Calculated properties

Q: What does RPBE-D3//r2SCAN+rVV10 give for SiMe3(NMe2) adsorbed on amorphous SiO2 with 4.1 OH per nm² (molecular adsorption, coverage 0.69 nm⁻²) (remark: the same calculation in r2SCAN+rVV10 missed its lab check; one small patch, and a learned potential made the glass; the surface is metastable, as it has a lower form)?
A: The Ead (negative values indicate attraction to the surface) is -1.11 eV.

Q: What does rev-vdW-DF2//r2SCAN+rVV10 give for Hf(NEtMe)4 adsorbed on Si(100)-(2×1), with one H on each dimer atom (molecular adsorption, coverage 0.42 nm⁻²) (remark: not checked against measurements)?
A: The Ead (negative values indicate attraction to the surface) is -0.68 eV.